Calculated properties

We ran PBE0-D3(BJ) on gaseous V(NEt2)4 and found that its μ is 0.05 D, its energy of the highest-lying occupied molecular orbital is -5.58 eV, its theoretical H-L gap is 4.99 eV, its E_ZPVE is 1460.7 kJ/mol, its S°_298 is 792 J/(mol K) and its harmonic frequency of the mode with the highest IR intensity is 3124 cm^-1.